At the OFR2 level, tetragonal Mg₂Sc₂Ni (I4/mmm) (-2% biaxial strain in the (001) plane) shows a density of states within about 0.2 eV of the Fermi level of 0.549 states/eV per atom and a mean in-plane stress, positive in tension of -1.300 GPa.
At the vdW-DF3-opt2 level, Hf2MoAu (P4/mmm) shows a density of states within about 0.2 eV of the Fermi level of 0.750 states/eV per atom and a mean Fermi velocity of 4.230 10⁵ m/s.
At the HSE06 hybrid DFT level, tetragonal TlInSeCl₆ (I4̄) (-1.6% uniaxial strain along [001]) shows a calculated band gap of 2.9 eV.
According to DFT-LDA, monoclinic MgHg₃S₄ (C2/m) (remark: doubtful) has a mean electron effective mass of 0.47 m_e.
At the r2SCAN meta-GGA level, rhombohedral SnB (R3m) shows a resistivity times mean free path, ρλ (in the basal plane) of 9.525 10⁻¹⁶ Ω m² and a resistivity times mean free path, ρλ (along c) of 21.68 10⁻¹⁶ Ω m².
According to r2SCAN meta-GGA, rhombohedral WC₂ (R3̄m) (on the lattice of WB2) has a density of states within about 0.2 eV of the Fermi level of 0.375 states/eV per atom.
At the GGA-PBEsol level, orthorhombic TaIr (Cmcm) shows a phonon-limited resistivity at 300 K of 26 μΩ cm.
According to DFT-LDA, orthorhombic NbZrTi₂N₄ (Pmm2) (remark: doubtful: it includes the strain energy of another functional's geometry) has a formation energy of -1.9 eV/atom.
At the GGA-PBEsol level, trigonal TaNb₃W₂C₃ (P3m1) shows a density of states within about 0.2 eV of the Fermi level of 0.387 states/eV per atom, a shear modulus (Hill average) of 145.3 GPa, a Young's modulus (Hill average) of 369.9 GPa, an elastic constant C11 of 493.5 GPa, an elastic constant C12 of 148.9 GPa and an elastic constant C13 of 164.2 GPa.
When unstrained ZnS (sphalerite, F-43m) is measured, the band gap is 3.6 eV (at Γ). According to HSE06 hybrid DFT, trigonal zinc sulfide (ZnS) (P3m1) (+0.8% biaxial strain in the (0001) plane) has a calculated band gap of 3.4 eV.
According to r²SCAN+D3(BJ), TiSnS4 (P3m1) (remark: without LO-TO splitting) has a highest zone-center phonon frequency of 381 cm-1.
According to SevenNet-l3i5 (machine-learned potential), rhombohedral Be₃MgSeTe₃ (R3m) has a lowest optical phonon at the zone centre (negative if imaginary) of 27.98 cm⁻¹.
According to vdW-DF3-opt1, tetragonal Mg₄CuGa (I422) has a calculated band gap of 0.0 eV.
According to GGA-PBEsol, trigonal Al₂BAs₃ (P3m1) (-1% uniaxial strain along [0001]) has a calculated smallest direct gap of 0.385 eV.
According to MGGAC, tetragonal Ba₄SSe₃ (P4/mmm) (remark: doubtful) has a mean electron effective mass of 0.43 m_e.
At the GGA-PBEsol level, rhombohedral Y₂SH₄ (R3̄m) shows a volume of 11 Å³/atom.